clean W(110) vs. a-Si3N4, σ(NH2) = 4.3 nm⁻², σ(NH) = 4.3 nm⁻², initial uptake of Mo(C6H6)2 after the inhibitor aniline (100 Pa; a layer with a one-molecule gap in each cell wherever it stays), precursor at 10 Pa; transition-state theory on optB88-vdW//r2SCAN+rVV10 (no better than guessing on published processes) (remark: r2SCAN+rVV10 missed its lab check on sticking probabilities; first steps on ideal surfaces, not a film's selectivity; one patch of a glass that a learned potential made; the limits are for a further step that takes 1 s or no time; the slab has a lower form; this approach missed its lab check on selectivity; uptake on Si3N4 may be too low; uptake on W(110) may be too high); lower limit of log10 of the uptake rate on W(110) over that on Si3N4 (150 °C): 15.0; lower limit of log10 of the uptake rate on W(110) over that on Si3N4 (250 °C): 13.1; lower limit of log10 of the uptake rate on W(110) over that on Si3N4 (350 °C): 11.8; upper limit of log10 of the uptake rate on W(110) over that on Si3N4 (150 °C): 17.5; upper limit of log10 of the uptake rate on W(110) over that on Si3N4 (250 °C): 15.0; upper limit of log10 of the uptake rate on W(110) over that on Si3N4 (350 °C): 13.3